DFT results

transition-state theory on r2SCAN+rVV10 run on methylated a-SiO2 representing SiOCH, with surface densities of 2.8 nm⁻² for Si-CH3 and 1.4 nm⁻² for OH, reaction O-H* + Si(nPr)Cl3 → O-Si(nPr)Cl2* + HCl (Si(nPr)Cl3 = trichloro(propyl)silane), supercell area 1.45 nm², p_gas = 10 Pa (remark: not checked against measurements; one patch of a glass that a learned potential made; the slab may have a lower form) finished: Arrhenius activation energy of desorption of the gaseous product (250 °C) = 0.21 eV, log10 of the prefactor of desorption of the gaseous product in s⁻¹ (250 °C) = 14.7, log10 of the rate constant of desorption of the gaseous product in s⁻¹ (250 °C) = 12.6